Calculated properties

crystal & symmetry & case & theory & remark & result \\
\hline
HfSiO$_{4}$/Si(001) & - & O atom (bonded to 2 Si at 1.60 to 1.68 Å with an angle of 137°; 1.6 Å from the defect's centre; 0.2 Å into the Si from the interface) at a Si dangling bond (backed by two Si and one O) (charge +1; 1.1 Å into the Si from the interface) in a stack & HSE06 ΔSCF & atoms' shifts narrowly missed their lab check; one small model of the interface; includes this model's interface dipole & O 1s core-electron binding energy shift (ΔCEBE), zeroed at the interior average of the amorphous HfSiO$_{4}$ film without the defect 0.41 eV \\
first transition state in the aqueous cleavage of the Si-O bond of Si(OH)3-OC(O)CH3 (a cluster model of deposited SiO2) by acid hydrolysis with H3O⁺ & - & 3 further explicit waters, etchant at 1 mol/L, associative path; at this point: Si-O forms & B3LYP-D4/C-PCM & - & Si–O distance to the leaving group 1.725 Å; magnitude of the unstable-mode frequency 156 cm^-1; bond-forming Si–O distance 2.336 Å; angle between the incoming and leaving groups at the reaction center 177 ° \\
In-on-P substitution close to the interface of a pseudomorphic In$_{0.5}$Ga$_{0.5}$As layer on InP(001) & - & 5.2 Å into the InP from interface 1, at a site bonded to 4 In & TASK & one site in one model; shallow levels aren't counted & stable charge state at the VBM of In$_{0.5}$Ga$_{0.5}$As 1 e; thermodynamically stable charge state at E$_{F}$ = E$_{CBM}$ in In$_{0.5}$Ga$_{0.5}$As -1 e \\
excess Sn atom in non-crystalline Ti$_{38}$B$_{25}$N$_{37}$ & - & relaxed from the largest voids, mean over sites & DFT-r2SCAN & a learned potential made the glass & Bader charge of Sn at its equilibrium site 0.22 e; volume enclosed by the zero-flux surfaces around Sn at its equilibrium site 21.3 Å³; atomic magnetic moment of Sn at a local energy minimum 0 μ_B; minimum interatomic distance to Sn at its resting site 2.24 Å \\
melt-quenched amorphous InGaZnO$_{4}$ (quench rate 3 K/ps) & - & O atom (bonded to 1 In and 2 Ga at 1.86 to 2.16 Å), defect-free, quenched sample 6 & HSE06 on r²SCAN geometries & such values missed their lab check; a learned potential made the glass & ¹⁷O quadrupole coupling constant (C_Q) 5.79 MHz \\
Hf & P6$_{3}$/mmc, #194 & Pd substituting for Hf at the I2 intrinsic stacking fault on (0001) & DFT-r2SCAN & not checked against measurements & E$_{seg}$ at the site nearest the fault plane, negative for binding -0.186 eV; E$_{seg}$ at the most stable site near the fault, negative for binding -0.223 eV \\
unpassivated Nb(110) surface & - & reaction SiH2Cl2 → SiH2Cl* + Cl* (dissociative adsorption), 1.23 nm² cell & rev-vdW-DF2//r²SCAN+rVV10 & not checked against measurements; other bonds change too & reaction energy from separated reactants to product -5.22 eV \\
*CH$_{3}$CH(CH$_{3}$)OH → *CH$_{3}$C(CH$_{3}$)OH + *H on C$_{6}$H$_{6}$*-precovered Mo(110), 1.7 C$_{6}$H$_{6}$* nm⁻² & - & 1.75 nm² cell & harmonic transition-state theory on rev-vdW-DF2 & this method missed its lab check on clean surfaces' barriers; any barrier to entering the layer is left out; may be too fast, as any rise to the separated fragments isn't counted & log10 of the reactive sticking coefficient at 300 °C, neglecting site blocking by the layer -3.8 \\